{"compound": "4H-SiC (P63mc) with a substitutional Tl concentration of 3.0×10²¹/cm³ (6.25% of C lattice sites)", "system": "periodically repeated neutral dopants, h site coordinated by 4 Si, r2SCAN lattice constants of the pristine host, site symmetry 3m, no SOC", "method": "HSE06 on r²SCAN geometries", "remark": "not checked against measurements; the structure may be peculiar to so small a cell; another form is close in energy, and other methods may prefer it", "calculated mean energy of the third-lowest impurity band in the gap (above the valence band edge) [eV]": 2.87, "calculated bottom of the third-lowest impurity band in the gap (above the valence band edge) [eV]": 2.50, "calculated top of the third-lowest impurity band in the gap (above the valence band edge) [eV]": 3.62, "filling of the third-lowest impurity band in the gap [%]": 50, "share on Tl of the third-lowest impurity band in the gap [%]": 32, "share on Tl's neighbors of the third-lowest impurity band in the gap [%]": 26}
{"compound": "4H-SiC (P63mc) with a substitutional Pb concentration of 3.0×10²¹/cm³ (6.25% of C lattice sites)", "system": "periodically repeated neutral dopants, h site coordinated by 4 Si, r2SCAN lattice constants of the pristine host, site symmetry 3m, no SOC", "method": "DFT-r2SCAN", "remark": "not checked against measurements; the structure may be peculiar to so small a cell; another form is close in energy, and other methods may prefer it; the doped cell is a semimetal", "calculated mean energy of the third-lowest impurity band in the gap (above the valence band edge) [eV]": 2.74, "calculated bottom of the third-lowest impurity band in the gap (above the valence band edge) [eV]": 2.37, "calculated top of the third-lowest impurity band in the gap (above the valence band edge) [eV]": 3.29, "filling of the third-lowest impurity band in the gap [%]": 19, "share on Pb of the third-lowest impurity band in the gap [%]": 32, "share on Pb's neighbors of the third-lowest impurity band in the gap [%]": 23}